{"compound": "ScHf5N5", "space_group": "P-1", "system": "neutral Hf vacancy (site 3 of 3), 33-atom cell, from the pure elements", "method": "MACE-MPA-0 (machine-learned potential)", "formation energy [eV]": 3.18}
{"compound": "C3Nb3TaW2", "space_group": "P3m1, #156", "system": "neutral tantalum antisite on the tungsten site (Ta_W) (site 1 of 2), 36-atom cell, from the pure elements", "method": "PBEsol", "formation energy [eV]": -0.78}
{"compound": "Mn2Pt9Pd", "space_group": "P4/mmm", "system": "neutral Pd vacancy, 48-atom cell, from the pure elements", "method": "r²SCAN", "formation energy [eV]": 0.94}
{"compound": "RhRu3Y4", "space_group": "P4/mmm, #123", "system": "neutral rhodium-site vacancy (V_Rh), 32-atom cell, from the pure elements", "method": "PBEsol", "formation energy [eV]": 1.46}
{"compound": "InLiO6Pb2", "space_group": "R3, #146", "system": "neutral indium antisite on the lead site (In_Pb) (site 2 of 2), 30-atom cell, from the pure elements", "method": "SevenNet-l3i5+D3(BJ) (machine-learned potential)", "formation energy [eV]": -0.60}
{"compound": "ordered Sn0.2Ge0.2Si0.6", "space_group": "C2/m, #12", "system": "neutral tin-site vacancy (V_Sn), 30-atom cell, from the pure elements", "method": "AM05", "remark": "doubtful: it includes the strain energy of another functional's geometry", "formation energy [eV]": 1.36}
{"compound": "SiP2O7", "space_group": "P21/c", "system": "neutral O vacancy (site 2 of 4), 40-atom cell, from the pure elements", "method": "PBEsol+D3(BJ)", "remark": "doubtful: it includes the strain energy of another functional's geometry", "formation energy [eV]": 4.50}
{"compound": "Al8Cu2IrRu", "space_group": "P422, #89", "system": "neutral iridium-site vacancy (V_Ir), 48-atom cell, from the pure elements", "method": "MACE-MPA-0 (machine-learned potential)", "remark": "doubtful", "formation energy [eV]": 2.36}
{"compound": "SnGeBi2Te5", "space_group": "R3m", "system": "neutral Ge vacancy, 36-atom cell, from the pure elements", "method": "HSE06", "remark": "doubtful: it includes the strain energy of another functional's geometry", "formation energy [eV]": 1.36}
{"compound": "TlCr5Se8", "space_group": "C2/m", "system": "neutral Tl interstitial, 28-atom cell, from the pure elements", "method": "LDA", "remark": "doubtful: it includes the strain energy of another functional's geometry", "formation energy [eV]": 0.02}
{"compound": "Ag2AuPd5", "space_group": "Pbam, #55", "system": "neutral gold antisite on the palladium site (Au_Pd) (site 1 of 3), 32-atom cell, from the pure elements", "method": "PBEsol", "formation energy [eV]": -0.11}
{"compound": "Ta3MoC2", "space_group": "P3m1", "system": "neutral C interstitial, 24-atom cell, from the pure elements", "method": "PBEsol", "formation energy [eV]": -0.15}